HSE06 gives a neutral Al-on-As antisite (next to 2 Al and 2 Ga) in Ga4AlP3As2 (Cm) (30-atom cell) (remark: doubtful: the moment doesn't fit the electron count, so bands are partly filled on this k-mesh) a computed widest gap near the Fermi level of 0.559 eV, a computed gap between filled and empty levels of 0.000 eV, a net spin moment of the cell of 1 μB and a largest spin moment on one atom of 0.134 μB.
r2SCAN+rVV10 gives TlCoB₂O₆ (R3̄, No. 148) a computed widest gap near the Fermi level of 1.862 eV and a computed gap between filled and empty levels of 1.862 eV.
HSE06 predicts that Cu substituting for Sn in rhombohedral CdSnO₃ (1 in 8) has a computed widest gap near the Fermi level of 1.763 eV, a computed gap between filled and empty levels of 0.000 eV, a net spin moment of the cell of 1 μB and a largest spin moment on one atom of 0.823 μB. Measurements on undoped CdSnO3 (ilmenite, R-3) find a band gap of 3.07 eV.
r2SCAN+rVV10 gives vanadium substituting for Si in Cs₂CoSiO₄ (Cmc2₁, No. 36) (1 in 4) a computed widest gap near the Fermi level of 0.608 eV and a computed gap between filled and empty levels of 0.608 eV.
HSE06 gives Cu substituting for Mg in Mg2Cd3S4Te (I-4m2) (10% Cu) (remark: doubtful: the k-mesh, or the interpolation on it, may be too coarse) a computed widest gap near the Fermi level of 1.370 eV.
r2SCAN0 gives Cs₂AgCuO₄ (Amm2, No. 38) a computed widest gap near the Fermi level of 3.792 eV and a computed gap between filled and empty levels of 3.792 eV.
HISS gives Sb substituting for S (next to 2 Cr) in LaCrS₃ (Pnma, No. 62) (1 in 24) a computed widest gap near the Fermi level of 0.401 eV, a computed gap between filled and empty levels of 0.401 eV, a net spin moment of the cell of 25 μB and a largest spin moment on one atom of 3.177 μB.
r2SCAN predicts that As substituting for Se (site 2 of 6) in MgCd₂Se₃ (Cm, No. 8) (1 in 12) (remark: doubtful: the moment doesn't fit the electron count, so bands are partly filled on this k-mesh) has a computed widest gap near the Fermi level of 1.072 eV and a computed gap between filled and empty levels of 0.000 eV.
B3LYP predicts that a neutral Sb-on-In antisite in InGa₂P₂Sb (Cm, No. 8) (36-atom cell) has a computed widest gap near the Fermi level of 1.146 eV and a computed gap between filled and empty levels of 1.146 eV.
HISS predicts that a neutral Mg-on-Ag antisite in CsMgAgS₂ (Cmme, No. 67) (30-atom cell) has a computed widest gap near the Fermi level of 2.964 eV, a computed gap between filled and empty levels of 0.268 eV, a net spin moment of the cell of 1 μB and a largest spin moment on one atom of 0.140 μB.
HSE06 predicts that Li₄UO₅ (I4/m, No. 87) has a computed widest gap near the Fermi level of 4.031 eV and a computed gap between filled and empty levels of 4.031 eV.
r2SCAN+D3(BJ) gives Sn substituting for Al in Mg2Al2Se5 (P-3m1) (1 in 8) a computed widest gap near the Fermi level of 0.222 eV.